formula & space group & case & functional & remark & result & measured \\
\hline
hexagonal Ru$_2$PdNiSi$_2$ & P$\bar{6}$m2, hexagonal & - & MACE-MPA-0 (machine-learned potential) & without LO-TO splitting & highest-frequency Γ mode without LO–TO splitting 384 cm^-1 & - \\
orthorhombic ZrGe$_2$SiO$_8$ & Cmmm, orthorhombic & (001) in-plane biaxial strain of -1.6% & HSE06@PBE & - & calculated bandgap energy 4.1 eV & - \\
orthorhombic BaSrNbTiO$_6$ & Pmmm, orthorhombic & - & GGA-PBEsol & - & ΔH$_f$ -3.1 eV per atom & - \\
zinc-blende gallium(III) arsenide & - & (001) in-plane biaxial strain of -3% & LDA & - & conduction-band effective mass 0.04 m0 & unstrained GaAs (zincblende, F-43m): electron mass = 0.068 m_e (300 K) \\
rhombohedral AlBAsSb & R3m, rhombohedral & - & r²SCAN & - & DOS near E$_F$ (about ±0.2 eV) 0.135 states/eV per atom & - \\
SnIn$_2$Te$_4$ & - & 2D sheet, same cell size and shape as SnSc$_2$Te$_4$ & GGA-PBEsol & - & DOS near E$_F$ (about ±0.2 eV) 0.263 states/eV per atom & - \\
monoclinic WMoO$_6$ & P2$_1$, monoclinic & - & GGA-PBE & doubtful & conduction-band effective mass 0.48 m0 & - \\
WCrO6 & Pmm2 & - & GGA-PBEsol & - & density ρ 5.173 g/cm3; average distance from each atom to its closest neighbor 1.739 Å; unit cell dimension a 3.652 Å; lattice parameter b 7.196 Å; lattice parameter c 4.053 Å; average nearest-neighbor distance at the 5-coordinate Cr site 1.764 Å & - \\
rhombohedral cadmium zirconate (CdZrO$_3$) & R3c, rhombohedral & +1.5% [1$\bar{1}$00] uniaxial strain & GGA-PBEsol & doubtful & hole conductivity effective mass (directional harmonic mean) 2.348 m0 & - \\
rhombohedral HgSnGeO & R3m, rhombohedral & - & r²SCAN & - & volume per atom 24 Å³ per atom & - \\
Eu2Ag2Ge3 & Cmcm & - & PBE+U & - & volume per atom 23 Å³ per atom & - \\
orthorhombic SrCaNi$_5$Zn$_5$ & Cmm2, orthorhombic & - & GGA-PBE & - & first-shell Zn bond distance (max.) 2.660 Å & - \\
Li4Pt2AgAl & R-3m & - & MACE-MPA-0 (machine-learned potential) & without LO-TO splitting & highest-frequency Γ mode without LO–TO splitting 458 cm^-1 & - \\
rhombohedral lithium hexafluoroarsenate (LiAsF$_6$) & R$\bar{3}$, rhombohedral & same cell size and shape as LiPtF$_6$ & GGA-PBEsol & - & average distance from each atom to its closest neighbor 1.797 Å; average nearest-neighbor distance at the 6-coordinate As site 1.760 Å & - \\
monoclinic Ga$_4$P$_2$AsSb & Cm, monoclinic & - & PET-OMat-S (machine-learned potential) & - & ΔH$_f$ -0.3 eV per atom & - \\
monoclinic In$_2$Ga$_2$PSbAs$_2$ & C2, monoclinic & +1.5% [010] uniaxial strain & GGA-PBE & - & E(ε) − E(0) 1.069 meV per atom; tension-positive uniaxial stress 0.880 GPa & - \\